Simulation summary

Tl₂Cu₂HfS₄ in C2/m, #12
functional: r2SCAN + SOC
valence-band spin-splitting energy: 0.00 meV
coefficient α of the SOC-induced valence-band spin splitting: 0.00 eV Å
conduction-band spin splitting: 0.00 meV
conduction-band spin-splitting coefficient α: 0.00 eV Å

RaGa(BO3)F2 in P63/m
functional: r2SCAN + SOC
valence-band spin-splitting energy: 0.00 meV
coefficient α of the SOC-induced valence-band spin splitting: 0.00 eV Å
conduction-band spin splitting: 0.00 meV
conduction-band spin-splitting coefficient α: 0.00 eV Å

YScO₃ in P6₃/mmc, #194
functional: r2SCAN + SOC
valence-band spin-splitting energy: 0.00 meV
coefficient α of the SOC-induced valence-band spin splitting: 0.00 eV Å
conduction-band spin splitting: 0.00 meV
conduction-band spin-splitting coefficient α: 0.00 eV Å

C₇H₆CdN₄S₂ in P2₁/c, #14
functional: r2SCAN + SOC
valence-band spin-splitting energy: 0.00 meV
coefficient α of the SOC-induced valence-band spin splitting: 0.00 eV Å
conduction-band spin splitting: 0.00 meV
conduction-band spin-splitting coefficient α: 0.00 eV Å

C₁₃H₁₀BrNO in P-1, #2
functional: r2SCAN + SOC
valence-band spin-splitting energy: 0.00 meV
coefficient α of the SOC-induced valence-band spin splitting: 0.00 eV Å
conduction-band spin splitting: 0.00 meV
conduction-band spin-splitting coefficient α: 0.00 eV Å

Ag2ZnIn2S5 in Cm
functional: r2SCAN + SOC
valence-band spin-splitting energy: 1 meV
coefficient α of the SOC-induced valence-band spin splitting: 0.13 eV Å
conduction-band spin splitting: 0.00 meV
conduction-band spin-splitting coefficient α: 0.09 eV Å

Cs₄SrHg₃F₁₂ in Im-3m, #229
functional: r2SCAN + SOC
valence-band spin-splitting energy: 0.00 meV
coefficient α of the SOC-induced valence-band spin splitting: 0.00 eV Å
conduction-band spin splitting: 0.00 meV
conduction-band spin-splitting coefficient α: 0.00 eV Å

CaRe3(OH)3S4·3H2O in P-3
functional: r2SCAN + SOC
valence-band spin-splitting energy: 0.00 meV
coefficient α of the SOC-induced valence-band spin splitting: 0.00 eV Å
conduction-band spin splitting: 0.00 meV
conduction-band spin-splitting coefficient α: 0.00 eV Å

Ca₂CrO₄(IO₃)₂·H₂O in P2₁/c, #14
functional: r2SCAN + SOC
valence-band spin-splitting energy: 0.00 meV
coefficient α of the SOC-induced valence-band spin splitting: 0.00 eV Å
conduction-band spin splitting: 0.00 meV
conduction-band spin-splitting coefficient α: 0.00 eV Å

Ba₂La₂MgTi₃O₁₂ in R-3m, #166
functional: r2SCAN + SOC
valence-band spin-splitting energy: 0.00 meV
coefficient α of the SOC-induced valence-band spin splitting: 0.00 eV Å
conduction-band spin splitting: 0.00 meV
conduction-band spin-splitting coefficient α: 0.00 eV Å

AlGeBr₅ in Cc, #9
functional: r2SCAN + SOC
valence-band spin-splitting energy: 10 meV
coefficient α of the SOC-induced valence-band spin splitting: 0.22 eV Å
conduction-band spin splitting: 15 meV

K2Li2ZrS4 in C2/m
functional: r2SCAN + SOC
valence-band spin-splitting energy: 0.00 meV
coefficient α of the SOC-induced valence-band spin splitting: 0.00 eV Å
conduction-band spin splitting: 0.00 meV
conduction-band spin-splitting coefficient α: 0.00 eV Å